Computed values

formula	system	method	remark	IR intensity per cell from the dynamic dipole normal to the surface [km/mol]
α-cristobalite SiO2(101) with 4.9 NH2 per nm²	band of the C-H stretch of CH2 bonded to C and N (the lower in wavenumber of 2 such; 5 modes per cell) at the reacting site after the step N-H* + Hf(NEtMe)4 → N-Hf(NEtMe)3* + HNEtMe, 1.6 nm² cell	rev-vdW-DF2	not checked against measurements; one of several forms of this termination; the product may have lower forms	21
otherwise H-terminated Si(110)	band of the bend of SiH bonded to Ge and two Si (2 modes per cell) at the reacting site after the step Cl* + H* → HCl(g) (at two bonded surface atoms (Ge-Cl and Ge-H)), A_cell = 1.3 nm²	r²SCAN+rVV10	not checked against measurements; this method's intensities are noisy on Si and Ge, and weak ones by twofold or more; the product may have lower forms	1.8